{"compound": "Ge1 H1 Rh1 Sc1", "space_group": "P4/nmm, #129", "method": "DFT-r2SCAN", "density [g/cm³]": 6.88, "energy above competing phases [meV/atom]": 68, "cohesive energy [eV/atom]": 4.70, "states at Fermi level [per eV per atom]": 0.45}
{"compound": "Hf3 O8 Si1", "space_group": "Cm, #8", "method": "DFT-r2SCAN", "density [g/cm³]": 9.06, "energy above competing phases [meV/atom]": 57, "cohesive energy [eV/atom]": 7.44}
{"compound": "Rh1 Ru1 Tc6", "space_group": "P3m1, #156", "method": "DFT-r2SCAN", "density [g/cm³]": 11.71, "cohesive energy [eV/atom]": 6.22, "states at Fermi level [per eV per atom]": 0.838}
{"compound": "α-molybdic anhydride", "space_group": "Pnma, #62", "measured": "density = 4.69 g/cm³ (298 K), cohesive energy = 5.5367 eV per atom (rhombic, 0 K)", "method": "DFT-r2SCAN", "density [g/cm³]": 4.60, "cohesive energy [eV/atom]": 5.58}